Calculated properties

With r²SCAN ΔSCF on r²SCAN+rVV10 geometries, we obtain for a surface Ir atom (bonded to 9 Ir, and to Sn of the adsorbate; 0.1 Å above the adsorbate-free surface's top heavy atom) beside reacted Sn(NMe2)4 (split into C6H18N3Sn (on Ir) and C2H6N (on Ir)) on uncovered (111) face of iridium (adsorbed at an areal density of 0.98/nm²) (remark: its lab check passed, but had no case like this; other products may be lower) a core-level Ir 4f7/2 binding energy (from the Fermi level, calibrated to one measured line) of 60.53 eV, a core-level Ir 4f7/2 binding-energy shift (relative to the substrate's own line) of -0.28 eV, an initial-state part of the Ir 4f7/2 shift (relative to the substrate's own line) of -0.41 eV and a final-state (screening) part of the Ir 4f7/2 shift (relative to the substrate's own line) of 0.13 eV.